Q: What does HSE06 on r²SCAN geometries give for a Zn atom (neighbours O at 1.88, 1.94 and 1.96 Å; nearest metal Zn at 2.86 Å; 1.74 Å from the defect) at an O vacancy with one H 4.0 Å away (charge 0; as H on metal; the missing O was bonded to 4 Zn; the metals nearest to the vacant site are Zn at 1.7 Å, Zn at 1.9 Å, Zn at 2.0 Å, In at 2.5 Å and Zn at 3.2 Å) in amorphous In-Ga-Zn oxide (In:Ga:Zn = 5:1:6) (remark: not checked against measurements; a learned potential made the glass; it may ionize in a larger cell; the isotropic part lacks core polarization; this form is never the stable one in HSE06)?
A: The isotropic ⁶⁷Zn hyperfine coupling is 137 MHz, the principal ⁶⁷Zn hyperfine value (smallest in size) is 128 MHz, the principal ⁶⁷Zn hyperfine value (middle in size) is 131 MHz and the principal ⁶⁷Zn hyperfine value (largest in size) is 153 MHz.

Q: What does HSE06 + one-dimensional multiphonon theory give for a substitutional osmium impurity at the titanium site (Os_Ti) in rutile titania (total magnetic moment 0 μB for q = +4 and 1 μB for q = +3) (remark: an unsure charge correction; depends on the cell's size; the host also self-traps holes; other routes probably dominate; such values missed their lab check badly, and real capture can be far faster)?
A: The direct multiphonon capture cross-section at 300 K (hole capture at charge +3) is 1.1e-18 cm², the direct multiphonon capture cross-section at 150 K (hole capture at charge +3) is 1.4e-18 cm², the direct multiphonon capture cross-section at 450 K (hole capture at charge +3) is 9.3e-19 cm², the direct multiphonon capture coefficient at 300 K (hole capture at charge +3) is 8.2e-12 cm³/s and the activation energy of the capture cross-section near 300 K (hole capture at charge +3) is -0.01 eV.

Task: estimate the LAK on r²SCAN geometries result for an O atom (bonded to 2 In and 2 Zn at 1.97 to 2.19 Å) in amorphous In-Ga-Zn-O (In:Ga:Zn = 2:1:3) (pristine, quenched model 6) (remark: such values missed their lab check; a learned potential made the glass).
Answer: quadrupole coupling C_Q of ¹⁷O 3.51 MHz

Task: estimate the PBEsol ΔSCF on r²SCAN+rVV10 geometries result for an F atom (bonded to 3 Cu of the surface) of the adsorbed product of the step MoF6 → MoF5* + F* on bare Cu(111) (coverage 1.14 per nm²) (remark: not checked against measurements; may be in another magnetic state; the product may have lower forms).
Answer: core-level F 1s binding-energy shift (relative to F bonded to Mo in gaseous MoF6, after adding the adsorbate-free surface's work function) -5.23 eV

Q: What does DFT (r2SCAN) give for t-HfO2 (space group P42/nmc) with 3.12% Ca on cation sites, 1.56% compensating V_O and 3.12% uncompensated V_O, each per O site (fully relaxed Hf31CaO61 supercell, one special quasi-random structure) (remark: the same calculation in r2SCAN+rVV10 missed its lab check; the tetragonal cell is distorted, and is tetragonal only on average)?
A: The mean static permittivity (at fixed strain) is 35.4, the lowest principal static permittivity (at fixed strain) is 19.5, the middle principal static permittivity (at fixed strain) is 38.5 and the highest principal static permittivity (at fixed strain) is 48.1.

Task: estimate the rev-vdW-DF2 result for an ordered monolayer of the phosphonic acid C10H6F17O3P (R-PO(OH)2 → RPO3H* + H*, R = 1H,1H,2H,2H-perfluorodecyl, H* on a surface anion) on clean (10-10) facet of AlN (remark: not checked against measurements; a small difference, which magnifies errors; at one density or more, protons moved, so the layer isn't quite the equation's product).
Answer: reaction energy per added molecule (on going from 2.16 to 2.59 per nm², negative if favourable) -6.1 eV and reaction energy per added molecule (on going from 2.59 to 3.24 per nm², negative if favourable) -8.3 eV

Q: What does DFT (r2SCAN) give for Mg on Ga's site next to Mg on Ga's site in wurtzite GaN (P63mc) (in its lowest form at each charge) (remark: the pair may not be bound; not checked against measurements)?
A: The relaxation volume (charge -2, Fermi level at the valence band top) is 6.4 Å³, the relaxation volume (charge -2, Fermi level at the conduction band bottom) is -5.1 Å³, the slope of the formation energy with tensile biaxial strain in the (001) plane (charge -2, Fermi level at the valence band top) is -90 meV/%, the slope of the formation energy with tensile strain under uniaxial stress along [100] (charge -2, Fermi level at the valence band top, minimum over orientations) is -31 meV/% and the slope of the formation energy with tensile strain under uniaxial stress along [100] (charge -2, Fermi level at the valence band top, maximum over orientations) is -29 meV/%.

Q: What does G0W0@ωB97X-D3(BJ)//ωB97X-D3(BJ) give for gaseous WOF4(OMe2) (name: (dimethyl ether)tetrafluorooxotungsten) (remark: not checked against measurements)?
A: The binding energy of occupied level 7 (counted from the highest, with levels of like energy grouped) is 14.9 eV, the binding energy of occupied level 8 (counted from the highest, with levels of like energy grouped) is 15.0 eV, the binding energy of occupied level 9 (counted from the highest, with levels of like energy grouped) is 15.2 eV, the binding energy of occupied level 10 (counted from the highest, with levels of like energy grouped) is 15.4 eV, the binding energy of occupied level 11 (counted from the highest, with levels of like energy grouped) is 15.5 eV and the binding energy of occupied level 12 (counted from the highest, with levels of like energy grouped) is 16.6 eV.